{"formula": "clean Cu(100)", "case": "Cl atom (in Cl3Si; bonded to Si, and to Cu of the surface; one of 2 alike) of reacted SiCl4 (split into Cl3Si (on Cu) and Cl (on Cu)), adsorption density 0.99 nm⁻²", "xc": "r2SCAN+rVV10", "remark": "other products may be lower", "r(Cl-Si) [Å]": 2.14, "adsorbate–substrate bond distance d(Cl–Cu) [Å]": 2.53, "vertical position with respect to the top non-H surface atom prior to adsorption [Å]": 2.6}
{"formula": "Ge(100)-2×1 surface saturated with H–Ge–Ge–OH dimers, all oriented the same way within a row", "case": "Cl atom (in Cl3Si; bonded to Si; one of 3 alike) of the adsorbed product of the step O-H* + SiCl4 → O-SiCl3* + HCl, adsorption density 0.78 nm⁻²", "xc": "r2SCAN+rVV10", "remark": "the product may have lower forms", "r(Cl-Si) [Å]": 2.05, "vertical position with respect to the top non-H surface atom prior to adsorption [Å]": 0.6}
{"formula": "beta-Si3N4 (0001) (clean surface)", "case": "Cl atom (bonded to Si of the surface; one of 2 alike) of reacted Si2Cl6 (split into Cl4Si2 (on N and Si) and 2 × Cl (on Si)), adsorption density 0.67 nm⁻²", "xc": "r2SCAN+rVV10", "remark": "the surface is metastable, as it has a lower form; other products may be lower", "adsorbate–substrate bond distance d(Cl–Si) [Å]": 2.02, "vertical position with respect to the top non-H surface atom prior to adsorption [Å]": 1.6}
{"formula": "bare Si(111), with adatoms and rest atoms (2×2)", "case": "Cl atom (bonded to Si of the surface) of reacted ZrCl4 (split into Cl3Zr (on Si) and Cl (on Si)), coverage 0.65 per nm²", "xc": "r2SCAN+rVV10", "remark": "the real surface's full reconstruction is left out; other products may be lower", "adsorbate–substrate bond distance d(Cl–Si) [Å]": 2.09, "vertical position with respect to the top non-H surface atom prior to adsorption [Å]": 0.9}